DFT results

B2GP-PLYP-D3(BJ)//ωB97X-D3(BJ) run on the gas-phase dissociative electron attachment e⁻ + Sn(dmamp) → Sn⁻ + dmamp, dmamp: 1-dimethylamino-2-methyl-2-propoxo (remark: not checked against measurements) finished: thermochemical threshold at 0 K = 2.85 eV
r²SCAN+rVV10 run on OH-terminated amorphous InGaZnO4 (6.9 OH nm⁻²), N atom (in C8H25N4Zr; bonded to 2 C and Zr, and to Ga of the surface) of reacted Zr(NMe2)4 (turned into C8H25N4Zr (with H from the slab, on Ga and O)), 0.86 nm⁻² coverage (remark: one small patch, and a learned potential made the glass; the surface is metastable, as it has a lower form; other products may be lower) finished: N-C bond distance = 1.48 Å, N-Zr bond distance = 2.44 Å, N–Ga bond length to the surface = 1.96 Å, height above the topmost non-hydrogen atom of the adsorbate-free surface = 0.8 Å
ωB97M-V//ωB97X-D3(BJ) run on the gas-phase dissociative electron attachment e⁻ + GaMe(NHtBu) → GaMe + NHtBu⁻ (remark: not checked against measurements) finished: thermochemical threshold at 0 K = 1.06 eV
HSE06 on r²SCAN geometries run on a-InGaZnO (In:Ga:Zn = 5:1:3), O vacancy (charge +1; the missing O was bonded to 3 In and 1 Zn; nearest metals Zn at 1.8 Å, In at 2.2 Å, In at 2.3 Å, In at 2.5 Å and In at 3.6 Å) (remark: not checked against measurements; a learned potential made the glass; it may ionize in a larger cell; this form is never the stable one in HSE06) finished: standard deviation σ of the entire In, Ga and H hyperfine pattern in ESR = 73.2 mT, second-moment width √M2 of the full In, Ga and H ESR hyperfine envelope omitting the nucleus with the largest share of M2 = 22.0 mT, participation ratio P of the spin distribution (~170-atom cell, whole cell = 1) = 0.065
rev-vdW-DF2 run on monolayer H-MoTe2 on a polar monolayer of α-In2Se3, 2×2 on √3×√3 cells, rotated by 30°, the polar layer strained to fit, the polar layer's dipole away from H-MoTe2, which lies on its sixfold side (remark: not checked against measurements; rough, as the gap is nearly or fully closed) finished: valence-band maximum (VBM) vs. vacuum above the slab = -5.095 eV, conduction band edge Ec relative to the vacuum level on the upper side = -5.126 eV
DFT-r2SCAN run on gallium antimonide (GaSb) in F-43m, #216, Y replacing Ga at the coherent twin interface with (111) twin plane, rotational twin, charge state 0 finished: net atomic charge of Y from Bader analysis, site nearest the fault plane = 1.71 e, distance between yttrium and its closest atom, for Y on the site nearest the fault plane = 2.925 Å, yttrium Bader net charge away from the fault (bulk-like site) = 1.71 e, nearest-neighbor distance of Y far from the fault = 2.929 Å, ΔV_rel at a site remote from the fault plane = 26.3 Å^3
RPBE//rev-vdW-DF2 run on Langmuir–Hinshelwood step cyclo[C(CHC)CHCHCHCHCH](a) + O(a) → cyclo[C(CHC)CHCCHCHCH](a) + OH(a) over Ru(0001) finished: activation barrier from reactants adsorbed at infinite separation = 1.86 eV
harmonic transition-state theory on RPBE//rev-vdW-DF2 run on dissociation step *CCHCHCHCHC → *CHCHCHCHC + *C on the (111) facet of Ir finished: log10(kf/s⁻¹) at 200 °C = -3.0, log10(kf/s⁻¹) at 300 °C = 0.1, log10(kf/s⁻¹) at 400 °C = 2.2, log10(k_rev/s⁻¹) at 300 °C, per site at unit coverages = 1.0
ωB97M-V/SMD//B3LYP-D4 run on oxidative attack by aqueous H2O2 on the Ge–H bond of the Ge model cluster GeH(GeH3)(OH)-H, single-step oxidation in 1 M etchant, 3 extra water molecules treated explicitly (remark: this method missed its lab check) finished: relative Gibbs energy of the pre-reactive complex (25 °C, separated reactants as zero) = 22.5 kJ mol⁻¹, ΔG of the product complex vs. separated reactants (25 °C) = -363.8 kJ mol⁻¹
r²SCAN+rVV10//rev-vdW-DF2 run on the reaction Ni(CH3N(CH3)CH2C(CH3)O)(dmap)* → Ni(dmap)* + CH3N(CH3)CH2C(CH3)O* on Si-terminated NiSi2(111), dmap: 1-dimethylamino-2-propoxide (remark: the same calculation in rev-vdW-DF2 missed its lab check) finished: activation energy from the adsorbed reactant = 0.45 eV
PBE0-D3(BJ)//ωB97X-D3(BJ) run on gaseous Mn(OH)(CO)3, name: tricarbonyl(hydroxo)manganese (remark: not checked against measurements) finished: IP_ad = 7.25 eV
DFT-PBEsol run on Lu-Ni-Sn compound Lu6Ni2Sn in Immm, #71, relaxed using the r2SCAN functional, a the shortest axis and c the longest finished: average Fermi velocity = 1.85 ×10⁵ m/s
DFT-r2SCAN run on amorphous In-Ga-Zn oxide (In:Ga:Zn = 2:1:1), O atom (bonded to 2 In and 1 Ga; to 3 In and 1 Ga without the defect; 2.22 Å from the defect) at an O vacancy (charge +2; the missing O was bonded to 2 In and 1 Ga; nearest metals In at 2.2 Å, Ga at 2.7 Å, Zn at 2.7 Å, In at 2.7 Å and Zn at 3.0 Å) (remark: not checked against measurements; a learned potential made the glass; without the cell's charged background, about 0.2 eV higher per unit of positive charge; with the core hole its sign may differ) finished: initial-state O 1s core-level binding energy shift relative to the O average in the defect-free film = -0.08 eV, O 1s binding energy shift in the initial-state approximation, relative to the same atom without the defect = 0.21 eV
DFT (LDA) run on Sn-doped monoclinic HfO2 (P21/c) with 6.25% of cation sites substituted, in-plane cell vectors of the polar phase's (001) plane scaled by +2% biaxial strain, own orientation of lowest energy, one special quasi-random Hf30Sn2O64 cell (remark: not checked against measurements) finished: shortest pseudocubic lattice parameter = 5.071 Å, intermediate edge length of the pseudocubic cell = 5.077 Å, longest edge of the pseudocubic cell = 5.290 Å
RPBE//r²SCAN+rVV10 run on otherwise clean Si(001)-2×1, with one C atom just under the site, reaction SiH2* → SiH* + H* (decomposition of an adsorbed fragment; the group's H moves to a surface Si atom that is two bonds from its site) bridging the two atoms of one dimer (Si and Si), 2.36 nm² cell (remark: not checked against measurements) finished: energy change of the reaction = -0.42 eV
binary-encounter-Bethe (BEB) theory on Hartree-Fock orbitals with an ωB97M-V threshold run on gaseous W(C2Me2)(CO)4, name: (2-butyne)tetracarbonyltungsten (remark: not checked against measurements; Hartree-Fock's electronic state may differ from DFT's) finished: total electron ionization cross section at 8 eV = 0.135 Å², total electron ionization cross section at 10 eV = 0.845 Å², total electron ionization cross section at 12 eV = 2.01 Å², total electron ionization cross section at 15 eV = 3.88 Å², total electron ionization cross section at 20 eV = 7.87 Å², total electron ionization cross section at 30 eV = 15.4 Å²
DFT-r2SCAN run on amorphous gallium zinc oxide with an atomic Ga:Zn ratio of 5:1, Ga atom (neighbours O at 1.84, 1.85, 1.85 and 1.96 Å; nearest metal Ga at 3.04 Å; 4.51 Å from the defect) at an O vacancy (charge +1; the missing O was bonded to 3 Ga; nearest metals Ga at 1.6 Å, Ga at 2.0 Å, Ga at 2.1 Å, Zn at 3.1 Å and Ga at 3.1 Å) (remark: not checked against measurements; a learned potential made the glass; this method's Ga and In couplings were 30 to 70% too small in two measured radicals; the isotropic part lacks core polarization; this form is never the stable one in HSE06) finished: ⁶⁹Ga Fermi-contact hyperfine constant = 121 MHz, smallest-magnitude principal value of the ⁶⁹Ga hyperfine tensor = 118 MHz, intermediate-magnitude ⁶⁹Ga A-tensor principal component = 118 MHz, ⁶⁹Ga HFC tensor principal value of greatest magnitude = 127 MHz
HSE06//r²SCAN+rVV10 run on HF-modified wurtzite ZnO(10-10) (0.7 molecules/nm² adsorbed on the clean surface), 1.34 nm² surface cell finished: HOMO level of the slab relative to vacuum = -6.78 eV, E_CBM − E_vac of the slab = -4.22 eV
binary-encounter-Bethe (BEB) theory on Hartree-Fock orbitals with an ωB97M-V threshold run on gaseous IrF(CO)3, name: tricarbonylfluoroiridium (remark: not checked against measurements; Hartree-Fock's electronic state may differ from DFT's) finished: maximum total EI cross section = 13.5 Å², energy of the electron-impact ionisation cross-section maximum = 96 eV
r²SCAN+rVV10 run on Pt4/Ta(110), lowest-energy structure found, unreacted with the surface (remark: this method missed its lab check) finished: Eb/n relative to isolated adatoms (positive = attractive) = -0.03 eV, single-atom removal energy, referenced to an isolated adatom on the surface = 0.03 eV, ΔE per atom relative to bulk metal = -1.43 eV, per-atom atomization energy of the supported cluster, to free atoms and the bare surface = 7.54 eV, energy required to break up into separate 2- and 2-atom clusters on the surface = 0.13 eV
PBE0-D3(BJ) run on gas-phase reaction Ga(vinyl)Cl2 → GaCl2 + vinyl finished: Ga-C bond length to the leaving ligand in the reactant = 1.915 Å, cumulative Wiberg-Mayer bond order of the leaving ligand to the remaining fragment = 0.89, relaxed force constant of the breaking bond = 272 N/m, net charge on the dissociating ligand in the undissociated reactant from Bader analysis = -0.32 e, vertical bond dissociation energy, electronic energy only = 364 kJ mol⁻¹
rev-vdW-DF2 run on surface reaction Ru(CH2C(CH)CH2)(CO)3(ads) → Ru(CO)3(ads) + CH2C(CH)CH2(ads) on Al-terminated RuAl(100) (remark: this method puts whole depositions too far uphill) finished: energy of reaction with all species adsorbed separately = -0.75 eV
r²SCAN-D4//ωB97X-D3(BJ) run on gaseous Nb(NMe2)2⁺, triplet, cation of: bis(dimethylamido)niobium (remark: the singlet is spin-contaminated, so the true gap is probably about twice this) finished: triplet-to-singlet electronic energy change = 0.27 eV
DD-r²SCAN run on hexagonal La2O3 in P-3m1, Mn on La's site, net spin 2 μB at charge +4 and 1 μB at charge +3 (remark: the spin is unsure; may be a broken-symmetry spin state; such values missed their lab check) finished: spectral width of the emission at T = 0 K (e⁻ capture, initial q = +4) = 0.46 eV